DFT results

## hydroxylated α-cristobalite SiO2(101) (single silanols, 4.9 OH/nm²), band of the antisymmetric Mo-Cl stretch of Cl bonded to Mo (one mode per cell) at the reacting site after the step O-MoCl4* + AlEt3 → O-MoEtCl3* + AlEt2Cl (earlier: MoCl5 binds at O-H and loses Cl as HCl), slab model with a cell area of 1.6 nm²
rev-vdW-DF2 results
remark: not checked against measurements; the product may have lower forms; less sure, as it couples to atoms that were held
IIR per cell (E ⊥ surface): 2.9 km/mol

## H-passivated Si(100)-2×1 surface made up of H–Si–Si–H dimers, band of the skeletal bend at CH bonded to two C and Si (mixed with the Si-C stretch of CH bonded to two C and Si; bend of CH bonded to two C; the lower in wavenumber of 2 such; one mode per cell) at the reacting site after the step Si-H* + CoCp2 → Si-C5H5* + CoH(C5H5), slab model with a cell area of 1.2 nm²
r2SCAN+rVV10 results
remark: not checked against measurements; the product may have lower forms
IIR per cell (E ⊥ surface): 22 km/mol

## (-111) facet of monoclinic HfO2 hydroxylated to 2.3 terminal and 2.3 bridging OH sites per nm², band of the O-H stretch of hydrogen-bonded OH bonded to two Hf (one mode per cell) at the reacting site before the step O-H* + RuCp2 → O-Ru(C5H5)* + CpH, slab model with a cell area of 1.3 nm²
PBEsol results
remark: not checked against measurements
IIR per cell (E ⊥ surface): 46 km/mol

## AlN(10-10) with 1 ML NH2 atop surface Al and 1 ML H atop surface N (one per site), band of the antisymmetric Mo-O stretch of O bonded to Mo (mixed with the twist of NH2 bonded to Al and Mo; one mode per cell) at the reacting site after the step N-H* + MoO2Cl2 → N-MoO2Cl* + HCl, slab model with a cell area of 0.9 nm²
PBEsol results
remark: not checked against measurements; the product may have lower forms; rough, from few k-points
sum of the two in-plane components of the infrared intensity per cell: 310 km/mol

## β-Si3N4(0001) with 6.0 NH2 and 6.0 NH per nm², band of the bend of NH bonded to two Si (mixed with the wag of CH2 bonded to C and Si; one mode per cell) at the reacting site after the step N-H* + Si(nPr)(OMe)3 → N-Si(nPr)(OMe)2* + MeOH, 1.5 nm² cell
PBEsol results
remark: not checked against measurements; the product may have lower forms
IIR per cell (E ⊥ surface): 85 km/mol

## amorphous InGaZnO4 with a surface OH density of 6.9 nm⁻², band of the Al-Cl stretch of Cl bonded to Al (one mode per cell) at the reacting site before the step O-H* + O-AlCl2* → (O)2AlCl* + HCl (earlier: AlCl3 monomer binds at O-H and loses Cl as HCl), slab model with a cell area of 1.2 nm²
PBEsol results
remark: not checked against measurements; one small patch, and a learned potential made the glass; other bonds also changed, which the equation doesn't show; rough, from few k-points
sum of the two in-plane components of the infrared intensity per cell: 7.8 km/mol